First-principles data

r2SCAN gives a neutral As interstitial in In6GaAs6Sb in P1 (28-atom cell) a greatest distance moved by any host atom of 0.655 angstrom.